Calculated properties

We ran HSE06 on r2SCAN geometries on a Ga atom (bonded to 4 O at 1.84 to 1.89 Å) in amorphous In-Ga-Zn oxide (In:Ga:Zn = 1:4:1) (defect-free, quenched sample 8) (remark: such values missed their lab check; a learned potential made the glass) and found that its C_Q (e²qQ/h) of ⁷¹Ga is -18.3 MHz.